Be$_{3}$ZnTe$_{4}$ [I$\bar{4}$2m, no. 121] / r2SCAN with spin-orbit coupling / band gap with spin-orbit coupling in r2SCAN: 2.08 eV
AgAlTe2 [I-42d] / r2SCAN with spin-orbit coupling / band gap with spin-orbit coupling in r2SCAN: 1.58 eV; vs measured: band gap 2.27 eV (chalcopyrite, 300 K)